{"compound": "free-standing slab model of the (101) surface of polar orthorhombic Pmn2_1 HfO2 containing 6 cation layers", "system": "indexed on a 3.4 × 5.1 × 3.8 Å cell, 1×2 cell, with 1 × (O²⁻ added on the positive face and O²⁻ taken off on the negative face) per 52 Å² cell", "method": "PBEsol on r2SCAN+rVV10 geometries", "remark": "not checked against measurements; includes the effect of the field from its faces' net charge; it may have no barrier to the lower form; rough, as the bare film leaves this phase; only metastable", "energy change from the bare film (per pair of charges put on the faces, negative if favorable) [eV]": 3.414}